First-principles data

## WMo [Cmmm], (010) surface, 6.7 Å film
vdW-DF results
remark: doubtful
density of states within about 0.2 eV of the Fermi energy: 0.922 states/eV per atom